Computed values

| compound | case | functional | remark | passivation reaction energy (negative if exothermic) exchanging atoms with α-rhombohedral B and Si (Fermi level at mid-gap of GaN) [eV] |
|---|---|---|---|---|
| Si dangling bond with three N back-bonds where B replaces the Si, near the Si3N4/GaN interface on the polar faces | a-Si3N4/GaN(000-1) N-face, interface 2, 1.0 Å into the a-Si3N4 | r2SCAN meta-GGA | one site in one model; not checked against measurements | 0.36 |